Calculated properties

| Crystal | Space group | Case | Method | Remark | Result |
|---|---|---|---|---|---|
| ZnI | P63/mmc | - | HSE06+D3 | - | theoretical least direct gap 2.79 eV; density 5.17 g/cm³; energy above competing phases 137 meV/atom |
| Ag2AuRhS4 | Pbam | - | r²SCAN | - | theoretical band gap 0.7 eV |
| ScAlRhTa3O6F12 | P3 | - | the Bethe-Salpeter equation (on r2SCAN's bands) | - | binding energy of the lowest singlet exciton by the Bethe-Salpeter equation 4.210 eV; height of the lowest singlet exciton above the lowest triplet 601.2 meV; separation of the lowest singlet from the first that isn't dark 3305 meV |
| ordered Mg0.5Hg0.5SnAs2 | I-4 | (101) face | r2SCAN+rVV10 | may be polar | surface energy 0.7 J/m2 |
| Cu4Sn3 | R-3m | - | r²SCAN | - | density 7.77 g/cm³; cohesive energy 3.45 eV/atom; states at Fermi level 0.336 per eV per atom |
| Hf3As2Se9 | P31m | carriers: electrons | HSE06 with spin-orbit coupling where it matters, over all directions | - | mean electron effective mass 0.51 m_e |
| ZnGa2GeAs4 | I-42m | - | HSE06 | - | theoretical least direct gap 1.27 eV |
| SrCN2 | Pnnm | - | HSEsol | - | net magnetic moment 0.0 μB/atom |